Computed values

* Sc3Ni2Ga in P4/mmm: r2SCAN ε2^inter(3 eV) 13, ε2^inter(5 eV) 9.7
* cubic intermetallic V6NiPt in Pm-3, no. 200: r2SCAN ε2^inter(0.5 eV) 112, ε2^inter(0.75 eV) 77, ε2^inter(1 eV) 59, ε2^inter(1.25 eV) 59, ε2^inter(1.5 eV) 55, ε2^inter(2 eV) 41
* orthorhombic intermetallic Ag5Bi in Cmmm, no. 65: r2SCAN ε2^inter(0.5 eV) 66, ε2^inter(0.75 eV) 63, ε2^inter(1 eV) 41, ε2^inter(1.25 eV) 28, ε2^inter(1.5 eV) 22, ε2^inter(2 eV) 14
* orthorhombic calcium indium arsenide CaIn2As in Amm2, no. 38: r2SCAN+rVV10 ε2^inter(3 eV) 15, ε2^inter(5 eV) 5.5
* TiGa6 in P63/mmc: r2SCAN ε2^inter(3 eV) 21, ε2^inter(5 eV) 9.6
* monoclinic La4BBrCl4 in C2/m, no. 12: r2SCAN+rVV10 ε2^inter(3 eV) 3.1, ε2^inter(5 eV) 3.5
* tetragonal Cu2SiTe4 in I-42m, no. 121: r2SCAN+rVV10 ε2^inter(3 eV) 3.3, ε2^inter(5 eV) 9.5
* hexagonal intermetallic YNi2Ga3 in P6/mmm, no. 191: r2SCAN ε2^inter(3 eV) 10, ε2^inter(5 eV) 9.6
* tetragonal intermetallic La2RhIn6Sn2 in P4/mmm, no. 123: r2SCAN ε2^inter(0.5 eV) 90, ε2^inter(0.75 eV) 53, ε2^inter(1 eV) 44, ε2^inter(1.25 eV) 36, ε2^inter(1.5 eV) 29, ε2^inter(2 eV) 21
* cubic Mn3GeC in Pm-3m, no. 221: r2SCAN ε2^inter(3 eV) 14, ε2^inter(5 eV) 8.5
* rhombohedral intermetallic MgHf2ZrIr4 in R-3m, no. 166: r2SCAN ε2^inter(3 eV) 14, ε2^inter(5 eV) 16
* hexagonal strontium hafnium arsenide SrHf3As4 in P6_3/mmc, no. 194: r2SCAN ε2^inter(3 eV) 9.8, ε2^inter(5 eV) 9.9
* tetragonal intermetallic Ti4NiRu in P4/mmm, no. 123: r2SCAN ε2^inter(0.5 eV) 78, ε2^inter(0.75 eV) 47, ε2^inter(1 eV) 30, ε2^inter(1.25 eV) 30, ε2^inter(1.5 eV) 28, ε2^inter(2 eV) 28
* tetragonal intermetallic La2Cu4AgSn3 in P-4m2, no. 115: r2SCAN ε2^inter(0.5 eV) 49, ε2^inter(0.75 eV) 40, ε2^inter(1 eV) 30, ε2^inter(1.25 eV) 23, ε2^inter(1.5 eV) 21, ε2^inter(2 eV) 16
* BiRh2O5 in Pnma: r2SCAN ε2^inter(0.5 eV) 11, ε2^inter(0.75 eV) 13, ε2^inter(1 eV) 8.0, ε2^inter(1.25 eV) 6.0, ε2^inter(1.5 eV) 3.8, ε2^inter(2 eV) 3.2
* monoclinic yttrium palladium germanide Y2Pd3Ge2 in C2/m, no. 12: r2SCAN ε2^inter(0.5 eV) 38, ε2^inter(0.75 eV) 42, ε2^inter(1 eV) 33, ε2^inter(1.25 eV) 22, ε2^inter(1.5 eV) 21, ε2^inter(2 eV) 15
* tetragonal intermetallic NbIr3Al2 in P4/mmm, no. 123: r2SCAN ε2^inter(3 eV) 15, ε2^inter(5 eV) 11
* tetragonal lanthanum nickel arsenide LaNiAs2 in I-4m2, no. 119: r2SCAN ε2^inter(3 eV) 9.9, ε2^inter(5 eV) 8.9
* TaMnFeAl in F-43m: r2SCAN ε2^inter(0.5 eV) 52, ε2^inter(0.75 eV) 43, ε2^inter(1 eV) 35, ε2^inter(1.25 eV) 25, ε2^inter(1.5 eV) 23, ε2^inter(2 eV) 21
* orthorhombic calcium gallium germanide CaGa2Ge in Pnma, no. 62: r2SCAN ε2^inter(0.5 eV) 49, ε2^inter(0.75 eV) 40, ε2^inter(1 eV) 31, ε2^inter(1.25 eV) 26, ε2^inter(1.5 eV) 30, ε2^inter(2 eV) 31
* hexagonal intermetallic MgRh6Bi4 in P-6m2, no. 187: r2SCAN ε2^inter(0.5 eV) 52, ε2^inter(0.75 eV) 38, ε2^inter(1 eV) 31, ε2^inter(1.25 eV) 28, ε2^inter(1.5 eV) 24, ε2^inter(2 eV) 20
* orthorhombic intermetallic YMg2Ag in Cmcm, no. 63: r2SCAN ε2^inter(0.5 eV) 74, ε2^inter(0.75 eV) 51, ε2^inter(1 eV) 33, ε2^inter(1.25 eV) 32, ε2^inter(1.5 eV) 29, ε2^inter(2 eV) 17
* hexagonal intermetallic ThPdIn in P-62m, no. 189: r2SCAN ε2^inter(3 eV) 11, ε2^inter(5 eV) 12
* orthorhombic ordered Zr0.5Ti0.5Ga in Pmmm, no. 47: r2SCAN ε2^inter(0.5 eV) 34, ε2^inter(0.75 eV) 40, ε2^inter(1 eV) 26, ε2^inter(1.25 eV) 25, ε2^inter(1.5 eV) 23, ε2^inter(2 eV) 19